Calculations on KCo2As2 (I4/mmm) with DFT (r2SCAN) yield a shear modulus of 36 GPa and a Young's modulus of elasticity of 88 GPa.

With DFT (r2SCAN), we obtain for the (110) surface of MgZnSi2As4 (I-4) a specific surface energy of 0.73 J m⁻².

Calculations on Nb3Cu (P4/nmm) (spin-orbit: if heavy) with r2SCAN with the coupling to phonons yield a Sommerfeld coefficient γ (r2SCAN, SOC-corrected where applicable) of 13.75 mJ/(mol K²).

With DFT (r2SCAN), we obtain for the (100) surface of Ga3Si6P3N16 (P1) (remark: may be polar) a specific surface energy of 2.48 J m⁻².

Calculations on La2Cu2In (P4/mbm) with DFT (r2SCAN) yield a density of 7.11 g/cc, a decomposition energy (negative if stable) of 2 meV atom⁻¹, an E_coh of 3.98 eV per atom and a DOS(EF) of 0.69 per eV per atom.

With rev-vdW-DF2, we obtain for GeS (Cmcm) a magnetic moment of 0.00 μ_B/atom.

With DFT (r2SCAN), we obtain for SrMg3Cd2 (P6/mmm) a bulk elastic modulus of 37 GPa.

Calculations on MgSc2Zr2N5 (Immm) with DFT (r2SCAN) yield a bulk elastic modulus of 223 GPa.

As measured, LiF (rock salt, Fm-3m) has a band gap of 13.7 eV (mostly low-temperature values). Calculations on LiF (P63/mmc) with DFT (r2SCAN) yield a calculated electronic band gap of 8.53 eV.

With DFT (r2SCAN), we obtain for PtBe2 (Fddd) a magnetic moment of 0.00 μ_B/atom.

Calculations on HfTa4Fe6Sb5 (I-4) with DFT (r2SCAN) yield a density of 11.46 g/cc, a decomposition energy (negative if stable) of 86 meV atom⁻¹ and an E_coh of 5.07 eV per atom.

Calculations on the (0001) surface of Hf4AsN4Br2 (R-3m) with r2SCAN+rVV10 yield a specific surface energy of 0.14 J m⁻².